Calculations on an adlayer of cod on Cu(111) (0.9 nm² cell, cod: 1,5-cyclooctadiene) with rev-vdW-DF2 (remark: not checked against measurements; at best metastable in rev-vdW-DF2) yield an average E_ads at 3.3 adsorbates/nm², negative for exothermic adsorption of -0.55 eV.